Calculated properties

Calculations on CaO6Rh2 (space group P-31m, No. 162) with r2SCAN meta-GGA (remark: doubtful; without LO-TO splitting) yield a top zone-centre optical mode of 644 cm-1.
With HSE06 hybrid DFT, we obtain for Ta2Ti2GeSi (space group P4mm) (remark: without LO-TO splitting) a top zone-centre optical mode of 422 cm-1.
Calculations on GaPSe4 (space group P-42c, No. 112) (at 0.5 GPa) with r2SCAN+D3(BJ) (remark: without LO-TO splitting) yield a top zone-centre optical mode of 449 cm-1.
Calculations on HgLaScCd (space group F-43m) with DFT (PBEsol) (remark: without LO-TO splitting) yield a top zone-centre optical mode of 144 cm-1.